CaGe₂O₅ (Pbam), (201)-oriented surface / r2SCAN / E_surf 1.08 J m⁻²
Ta2NbN4 (I4/mmm) / r2SCAN+rVV10 / bulk modulus K 321 GPa
Cu₂Pt₄SiB₂S₁₀ (Pmna) / HSE06 / calculated band-gap energy 1.63 eV
HfGeO4 (I41/amd), temperature: 300 / r2SCAN / κ_ph ∥ c (300 K, BTE, r2SCAN) 14.35 W/m·K / r2SCAN-calculated κ_ph/CLTE at T = 300 K 4.69 MW/m